Compound	Functional	Remark	Result
amorphous As26Ge16Se58	r2SCAN with HSE06's shift	a learned potential made the glass	index of refraction at 1550 nm 2.705
amorphous aluminum boron silicon yttrium oxide (Al₀.₃₇B₀.₃₃Si₀.₂₂Y₀.₀₈O₁.₆₁)	r²SCAN	a learned potential made the glass	static relative permittivity 6.07
amorphous hafnium strontium silicon zirconium oxide (Hf₀.₅₂Sr₀.₁₉Si₀.₁₈Zr₀.₁₁O₁.₈₁)	r2SCAN with HSE06's shift	a learned potential made the glass	calculated Tauc bandgap Eg 5.60 eV; index of refraction at 633 nm 1.898
amorphous Mg50Si30Al10Ta10 oxide	HSE	a learned potential made the glass	calculated bandgap energy with band tails included 5.12 eV
amorphous silicon aluminum boron oxide (Al/(Si+Al+B) = 0.4, B/(Si+Al+B) = 0.09)	r2SCAN with HSE06's shift	a learned potential made the glass	calculated Tauc bandgap Eg 6.52 eV; index of refraction at 633 nm 1.531
amorphous aluminum silicon boron oxide (Al₀.₅₃Si₀.₄B₀.₀₇O₁.₇)	r2SCAN+rVV10	a learned potential made the glass	mass density (ρ) 2.611 g/cc; tensile modulus 90.2 GPa; mean number of nearest neighbours around a cation 4.15; mean nearest-neighbour bond distance 1.710 Å; ΔEf -3.02 eV per atom
amorphous silicon aluminum strontium oxide (Si₀.₄₃Al₀.₃₉Sr₀.₁₈O₁.₆₂₅)	r2SCAN+rVV10	a learned potential made the glass	mass density (ρ) 2.944 g/cc; tensile modulus 75.7 GPa; mean number of nearest neighbours around a cation 4.59; mean nearest-neighbour bond distance 1.943 Å; ΔEf -3.15 eV per atom
a-Te-Sb-Ge (32 at.% Sb and 13 at.% Ge, balance Te)	r2SCAN with HSE06's shift	a learned potential made the glass	index of refraction at 1550 nm 4.980
amorphous zirconium hafnium lanthanum yttrium oxide (Zr₀.₅₆Hf₀.₁₇La₀.₁₇Y₀.₁O₁.₈₆₅)	r²SCAN	a learned potential made the glass	static relative permittivity 23.2
amorphous Hf82Ti18 oxide	r²SCAN	a learned potential made the glass	static relative permittivity 20.7
amorphous zirconium barium niobium oxide (Zr₀.₅₈Ba₀.₂₅Nb₀.₁₇O₁.₈₃₅)	r²SCAN	a learned potential made the glass	static relative permittivity 18.6
a-Si-Se-Sb-Te (31 at.% Se, 20 at.% Sb and 6 at.% Te, balance Si)	r2SCAN with HSE06's shift	a learned potential made the glass	index of refraction at 1550 nm 3.376